DFT results

compound; case; theory; remark; result
amorphous HfO2 with 6.7 OH per nm²; reaction O-H* + Si(nPr)Cl3 → O-Si(nPr)Cl2* + HCl (Si(nPr)Cl3 = trichloro(propyl)silane), 1.19 nm² cell, gas at 10 Pa; transition-state theory on ωB97M-V//r2SCAN+rVV10; "r2SCAN+rVV10 missed its lab check on sticking probabilities; a higher saddle may lie on the way; includes a rearrangement of the surface; one patch of a glass that a learned potential made; other bonds change too; the saddle may be that of another motion"; "log10 of net reaction events per site per second at 150 °C, disregarding competing reactions 4.2; log10 of net reaction events per site per second at 250 °C, disregarding competing reactions 3.6; log10 of net reaction events per site per second at 350 °C, disregarding competing reactions 2.8; log10 of net reaction events per site per second at 450 °C, disregarding competing reactions 2.2"
clean TiN (100) facet; "dicobalt hexacarbonyl tert-butylacetylene adsorbed on a full inhibitor layer of butanethiol (bound by BuSH → C4H9S* + ½ H2; 5.6 per nm²), A = 1.78 nm², P = 10 Pa"; transition-state theory on rev-vdW-DF2//r2SCAN+rVV10; "not checked against measurements; its electronic state is in doubt; the reference layer relaxed to a lower form; with estimated vibrations"; common logarithm of the fraction of sites occupied by the intact molecule at equilibrium at 250 °C, disregarding reactions -11.0